Hg<sub>3</sub>AlF<sub>6</sub> [R-3m] by r²SCAN => net moment 0.00 μB/atom
BaSr(CO3)2 [P21/m] by r²SCAN => net moment 0.00 μB/atom